First-principles data

A15 trichromium silicide by r²SCAN => Cr 3d contribution to N(E_F) in states per eV per Cr atom 0.69, Si 3p contribution to N(E_F) in states per eV per Si atom 0.095
In₃Pd₂PtSc₃ (P6̄2m) by r²SCAN => Sc 3d contribution to N(E_F) in states per eV per Sc atom 1.19, Pd 4d contribution to N(E_F) in states per eV per Pd atom 0.17, Pt 5d contribution to N(E_F) in states per eV per Pt atom 0.32, In 5s contribution to N(E_F) in states per eV per In atom 0.023, In 5p contribution to N(E_F) in states per eV per In atom 0.83
Ag₂GaZn (Imm2) by r²SCAN => Ag 4d contribution to N(E_F) in states per eV per Ag atom 0.047, Zn 3d contribution to N(E_F) in states per eV per Zn atom 0.006, Ga 4s contribution to N(E_F) in states per eV per Ga atom 0.096, Ga 4p contribution to N(E_F) in states per eV per Ga atom 0.37
Pd₂PtTe₄ (C2/m) by r²SCAN => Pd 4d contribution to N(E_F) in states per eV per Pd atom 0.33, Pt 5d contribution to N(E_F) in states per eV per Pt atom 0.30, Te 5s contribution to N(E_F) in states per eV per Te atom 0.037, Te 5p contribution to N(E_F) in states per eV per Te atom 0.49